NaLiV2O6 in C2, No. 5 (ISPIN = 1) was studied in DFT (r2SCAN), where its energy of formation equals -2.51 eV/atom. In the lab, CaGa2P2 (P63/mmc) shows a density of 3.853 g/cm³ (hexagonal, single crystal, 200 K, X-ray density). Within hybrid DFT (HSE06), CaGa2P2 in P6_3/mmc, No. 194 is found to have a computed least direct gap of 1.55 eV, a density of 3.80 g/cm³ and an energy above competing phases of -32 meV/atom. Within hybrid DFT (HSE06), Ba3Si2As4 in C2/c, No. 15 is found to have a computed least direct gap of 1.41 eV. Within DFT-PBE, Ta5Cu3Si5 in Cm, No. 8 is found to have an energy of formation of -0.35 eV/atom. BaSrGdNbO6 in F-43m, No. 216 was studied in DFT (r2SCAN), where its density equals 6.25 g/cm³, its energy above competing phases equals 48 meV/atom and its cohesive energy equals 6.43 eV/atom. Within DFT-PBE, Cs2BaSrF6 in Fm-3m is found to have an energy of formation of -3.37 eV/atom. Within r²SCAN+U, Fe2V3O8 in Cmc2_1, No. 36 is found to have a net moment of 0.00 μB/atom. Within evGW0, Ca(HSO4)2·H2O in C2/c is found to have a computed band gap of 10.16 eV. As measured, SrSO3 (orthorhombic) has a density of 3.9 g/cm³. Within DFT-PBE, SrSO3 in P2_1/m, No. 11 is found to have a density of 3.77 g/cm³, an energy above competing phases of 55 meV/atom and a cohesive energy of 4.97 eV/atom. Within DFT (r2SCAN), MoMnP in P2_1/m, No. 11 is found to have a largest atomic moment of 3.46 μB, a magnetisation of 0.00 T, a size of the spin polarisation at Fermi level of 0.0 % and a lead of parallel spins over the best other order of -38 meV per magnetic atom. Within r²SCAN+U+rVV10, TlCoCl3 in Pnma, No. 62 is found to have a largest atomic moment of 2.64 μB, a magnetisation of 0.00 T and a lead of parallel spins over the best other order of -80 meV per magnetic atom. Li4Pd3O8 in R-3m, No. 166 was studied in DFT (r2SCAN), where its volume equals 9.7 Å³/atom. Nb2VS4 in Pc, No. 7 was studied in r²SCAN+rVV10, where its largest altermagnetic splitting equals 0.13 eV, its mean altermagnetic splitting equals 0.020 eV and its lead of the best altermagnetic order over the best other equals 0.0 meV per magnetic atom. Within DFT (r2SCAN), Lu2TeO6 in P2_12_12_1, No. 19 is found to have a net moment of 0.00 μB/atom. Experimentally, Mn2SiO4 (orthorhombic, Pnma) has an ordered moment of 5 μB (for Mn, 4.2 K). Within r²SCAN+U, Mn2SiO4 in Fd-3m, No. 227 is found to have a largest atomic moment of 4.22 μB, a magnetisation of 0.00 T and a lead of parallel spins over the best other order of -76 meV per magnetic atom. Within DFT (r2SCAN), FeZnAs in P4/nmm is found to have an energy of formation of -0.10 eV/atom.